Computed values

crystal, system, method, remark, "core-level Ir 4f7/2 binding energy (from the Fermi level, calibrated to one measured line) [eV]", core-level Ir 4f7/2 binding-energy shift (relative to the substrate's own line) [eV]
adsorbate-free Ir (111) facet, "surface Ir atom (bonded to 9 Ir, and to O of the adsorbate; level with the adsorbate-free surface's top heavy atom) beside intact adsorbed COS, surface coverage 0.98 nm⁻²", RPBE ΔSCF on r2SCAN+rVV10 geometries, "its lab check passed, but had no case like this; at best metastable, as a reacted form is lower", 60.57, -0.24